{"compound": "BaPt2Zn2", "space_group": "I4/mmm", "method": "r2SCAN meta-GGA", "unit-cell parameter a [Å]": 4.367, "lattice constant c [Å]": 10.96}
{"compound": "Rh8Sn", "space_group": "I4/mmm", "system": "(110) facet, film thickness 11.5 Å", "method": "r2SCAN meta-GGA", "WF [eV]": 4.9}